Within LDA+U, a two-dimensional structure of PuBr3 (Cmcm) (thickness of 2 layers) is found to have a magnetic moment of 1.25 μB/atom.

The (100) face of La3B2N4 (Immm) (film 3.6 angstroms in thickness) was studied in HSEsol+SOC, where its calculated band gap equals 0.00 eV.

Bi2CuRb2Cs3 (R-3m) was studied in r²SCAN (remark: doubtful), where its hole mass (harmonic mean over directions) equals 1.145 m_e.

Sn2PtIrMn2 (P-4m2) was studied in r²SCAN, where its longitudinal speed of sound in a polycrystal equals 4.018 km/s, its transverse speed of sound in a polycrystal equals 1.821 km/s and its elastic Debye temperature equals 226.3 K.